Simulation summary

compound  space group  method  total magnetic moment per atom [μB/atom]
LaVSe3  Pnma  r2SCAN  0.4
TiMn4Sn  F-43m  r2SCAN  0.0
tetragonal U2FeAl20  I-42m  r2SCAN  0.0
tetragonal CrRhPt2  P4/mmm  r2SCAN  0.6
Cs2AuI4  P4/mmm  r2SCAN+rVV10  0.0
orthorhombic CeYPdSe3  Cmcm  r2SCAN  0.0
RhAu5  Cm  r2SCAN  0.0
tetragonal Fe2Ir9Zn  P4/mmm  r2SCAN  0.0
hexagonal Ra3CoN3  P6_3/m  r2SCAN  0.0
tetragonal Mn4Co2GeSi  P-4m2  r2SCAN  0.2
rhombohedral K2MnGeBr6  R-3  r2SCAN+U+rVV10  0.0
CeTiF6  Immm  r2SCAN+U  0.2
hexagonal CrFeIr  P-6m2  r2SCAN  0.0
monoclinic MnRhTiS4  Cm  r2SCAN  0.6
tetragonal Fe2ZnAl3  P4/mmm  r2SCAN  0.0
tetragonal EuNi2P2  I4/mmm  r2SCAN  0.0